When a neutral Ga antisite on the In site in a sheet of Ga₃InSe₃S (supercell size: 32 atoms) is calculated with HSE, the ionization potential is 6.44 eV.
We ran r²SCAN on TiNi₆SiGe₃ in #187 and found that its V/N is 12.5 A^3/atom.
We ran GGA-PBEsol on a neutral B interstitial defect in Ru₂SrP₂ in #139 (25-atom host supercell, chemical potentials taken from the elemental phases) and found that its formation energy is 1.49 eV.
When Sr2ZnNAs in P21/m is calculated with PET-MAD-S 1.6 (machine-learned potential) (remark: without LO-TO splitting), the maximum zone-center phonon frequency (no LO-TO splitting) is 605 cm^-1.
When Sr4O2TeSe in Amm2 is calculated with GGA-PBEsol, the mean electronic dielectric constant ε∞ is 5.012 and the n_avg (long-wavelength limit, mean over directions) is 2.239.
We ran r²SCAN on SnPb₅S₆ in #10 and found that its V/N is 26.3 A^3/atom.
We ran HISS on a neutral In antisite on the Rh site in InPdRhY in #216 (supercell size: 32 atoms) and found that its electronic DOS in a window of about ±0.4 eV centered on the Fermi energy is 0.427 states/eV per atom.
We ran PBEsol+DMFT on a neutral native S interstitial in CuNb₂CS₂ in #156 (supercell size: 24 atoms) and found that its largest persistent d-electron local moment in the paramagnet is 0.090 μB and its largest unscreened (instantaneous) d-shell local moment is 1.675 μB.
We ran SevenNet-l3i5 (machine-learned potential) on a (110)-oriented AlNiLaMg surface in #36 (d_slab = 4.0 Å) and found that its surface energy per unit area is 0.89 J/m².
When the (10-10) surface of V2W in P-3m1 (3.7 Å film) is calculated with LDA, the electronic DOS in a window of about ±0.2 eV centered on the Fermi energy is 1.446 states/eV per atom.
When the (10-11) surface of Y3Pd3Ag2 in P63/mcm (6.6 Å film) is calculated with HSE (remark: doubtful: it includes the strain energy of another functional's geometry), the surface energy per unit area is 1.20 J/m².
We ran HSE on AlCd₂ZnPt₄ in #42 and found that its electronic DOS in a window of about ±0.4 eV centered on the Fermi energy is 0.201 states/eV per atom and its energy relative to the composition-weighted average of Pt₄Zn₃Al and Pt₄Cd₃Al in their I4/mmm forms is 47.87 meV atom⁻¹.